Calculated properties

Within PET-OMat-S (machine-learned potential), a Bi substitutional on As in a sheet of Ni5AsTe2 (1-in-4 replacement) is found to have a substitutional energy of 0.89 eV. A Tl substitutional on Ga (next to 2 Ga, 6 Zn and 4 Zr) in Zr2Zn3Ga3 (space group #47) (1-in-12 replacement) was studied in SG4 (remark: doubtful: it includes the strain energy of another functional's geometry), where its substitutional energy equals 1.20 eV. Within MACE-MPA-0 (machine-learned potential), a Si substitutional on Ga in MAX-phase Mo2GaC (1-in-8 replacement) is found to have a substitutional energy of 0.02 eV. Within revTPSS, a Sn substitutional on Mg (6-fold site) in majindeite (Mg2Mo3O8) (1-in-4 replacement) (remark: doubtful: it includes the strain energy of another functional's geometry) is found to have a substitutional energy of 3.49 eV. A Si substitutional on P in CaCu4P2 (space group #166) (1-in-8 replacement) was studied in r2SCAN, where its substitutional energy equals 0.83 eV. Within PBEsol, a Pb substitutional on Sb (4-fold site) in Ba2Cu4AsSb3 (space group #21) (1-in-9 replacement) is found to have a substitutional energy of 0.59 eV. Within PET-MAD-S 1.6 (machine-learned potential), Ba substituting for Zr in ZrO2 (space group P42/nmc) (1 in 16) is found to have a substitutional energy of 6.95 eV. Within PBEsol, P substituting for Sb (site 2 of 7) in Al8AsSb7 (space group P3m1) (1 in 21) is found to have a substitutional energy of -0.68 eV. A Cl substitutional on Te (next to 2 Ba, 1 Ca and 3 Sr) in BaSr2CaTe4 (space group #10) (1-in-16 replacement) was studied in mBEEF (remark: doubtful: it includes the strain energy of another functional's geometry), where its substitutional energy equals -0.02 eV. Within PBEsol, Sc substituting for Zr (7-fold site) in Zr5InPb3 (space group P63/mcm) (1 in 20) is found to have a substitutional energy of -0.19 eV. Within HSE06, a Sr substitutional on Na in Na2B2Se7 (space group #2) (1-in-8 replacement) is found to have a substitutional energy of -0.94 eV. Within HSE06+D3(BJ), a Sn substitutional on Sb (3-fold site) in YSb4Te7 (space group #164) (1-in-12 replacement) is found to have a substitutional energy of -1.23 eV. A Cu substitutional on Fe in Nb2Fe3Co (space group #194) (1-in-18 replacement) was studied in BEEF-vdW (remark: doubtful: it includes the strain energy of another functional's geometry), where its substitutional energy equals 0.52 eV. A Bi substitutional on Pt in CuPtF6 (space group #148) (1-in-4 replacement) was studied in PBEsol, where its substitutional energy equals -3.90 eV. An In substitutional on Ag (next to 7 Ag and 6 Cu) in Ag5Cu3 (space group #25) (1-in-20 replacement) was studied in LDA (remark: doubtful: it includes the strain energy of another functional's geometry), where its substitutional energy equals -0.27 eV. A Te substitutional on Si (site 4 of 5) in SiC (space group #156) (1-in-20 replacement) was studied in MACE-MPA-0 (machine-learned potential), where its substitutional energy equals 5.02 eV.